DFT results

| Formula | Space group | System | Theory | Remark | Result |
|---|---|---|---|---|---|
| LuYO3 | P3m1 | - | GGA-PBE | - | lowest zone-center optical phonon frequency (negative if imaginary) 116.6 cm^-1; orientationally averaged electronic relative permittivity ε_r,∞ 4.360 |
| Sc3Y2N5 | I4/mmm | - | GGA-PBEsol | - | lowest zone-center optical phonon frequency (negative if imaginary) -49.43 cm^-1 |
| wurtzite cadmium telluride | P63mc | - | GGA-PBEsol | - | lowest zone-center optical phonon frequency (negative if imaginary) 26.34 cm^-1 |
| CsAu3O2 | P-3m1 | - | PET-MAD-S 1.6 (machine-learned potential) | doubtful: it relaxed to a cell whose proportions differ from the given one's by over 8% | lowest zone-center optical phonon frequency (negative if imaginary) 31.96 cm^-1 |
| ZnHgS2 | P3m1 | - | MACE-MPA-0 (machine-learned potential) | - | lowest zone-center optical phonon frequency (negative if imaginary) 46.24 cm^-1 |
| Cd2SeTe | P3m1 | +3% biaxial strain parallel to (0001) | bond-order (force field) | - | lowest zone-center optical phonon frequency (negative if imaginary) 56.96 cm^-1 |
| Cd4SSeTe2 | R3m | - | Stillinger-Weber (force field) | - | lowest zone-center optical phonon frequency (negative if imaginary) 41.76 cm^-1 |
| InGaAlSb3 | P3m1 | - | GGA-PBE | - | lowest zone-center optical phonon frequency (negative if imaginary) 34.70 cm^-1 |
| FeNdLaO4 | I4mm | - | SevenNet-0 (machine-learned potential) | - | lowest zone-center optical phonon frequency (negative if imaginary) 105.9 cm^-1 |
| ScCuTe2 | R-3m | - | PET-MAD-S 1.6 (machine-learned potential) | - | lowest zone-center optical phonon frequency (negative if imaginary) -57.20 cm^-1 |
| VCsBr3 | P63/mmc | - | GGA-PBEsol | not the ground state | lowest zone-center optical phonon frequency (negative if imaginary) 31.18 cm^-1 |
| boron arsenide | P63mc | in the unit cell of BP | PET-OMAD-S (machine-learned potential) | - | lowest zone-center optical phonon frequency (negative if imaginary) 93.54 cm^-1 |